{"formula": "underdense amorphous InGaZnO4 of density 5.24 g/cm³", "case": "O atom (bonded to 1 In, 1 Ga and 2 Zn at 1.88 to 2.29 Å), undefected host, quenched structure no. 8", "xc": "DFT (r2SCAN)", "remark": "such values missed their lab check; a learned potential made the glass; the sign means little, as η is near 1", "¹⁷O NMR quadrupolar coupling parameter C_Q [MHz]": -1.75, "ηQ": 0.90}